Formula  Symmetry  System  Method  Remark  Result
silicon (Si)  Fd-3m  Zn_i at the interstitial-type Frank partial, Burgers vector 1/3⟨111⟩, line along ⟨110⟩, fault plane (111), core structure: 5/7 ring, with every atom fourfold, one defect per 15.4 Å of line  dielectric-dependent r2SCAN hybrid on r2SCAN geometries  the same calculation in r2SCAN missed its lab check  binding energy to the dislocation (positive if they attract, Fermi level at mid-gap, charge 0 at the core and +1 in the bulk) 1.38 eV
gallium(III) nitride (GaN)  P63mc  Na substituting for Ga at a mixed (a+c) threading dislocation, b = 1/3⟨11-23⟩, line direction [0001], slip plane (1-100), lowest-energy core found, one defect every 10.4 Å along the line  HSE06 on r2SCAN geometries  the same calculation in r2SCAN missed its lab check in Si; may not be converged with the cell's size; the clean core glided as it trapped holes  binding energy to the dislocation (positive if they attract, Fermi level 1 eV above the valence band) 4.67 eV; binding energy to the dislocation (positive if they attract, Fermi level 2.79 eV above the valence band) 2.49 eV
gallium(III) arsenide (GaAs)  F-43m  carbon on the arsenic sublattice at the As core of an undissociated 60° perfect dislocation, Burgers vector 1/2⟨110⟩, line along ⟨110⟩, glide plane (111), core structure: glide set, with a 5/7 ring and a single period, one defect per 16.0 Å of line  DFT-r2SCAN  this method missed its lab check in Si; includes the potential of a charged line, which depends on the cell  binding energy to the dislocation (positive if they attract, charge -1) 0.59 eV
molybdenum (Mo)  Im-3m  Mo-site Ni impurity at the edge dislocation (b = 1/2⟨111⟩), b = 1/2⟨111⟩, ξ ∥ ⟨112⟩, (110) glide plane, defect repeated periodically every 7.7 Å along the line  r2SCAN on PBEsol geometries  this method missed its lab check in other metals  binding energy to the dislocation (positive if they attract) 1.57 eV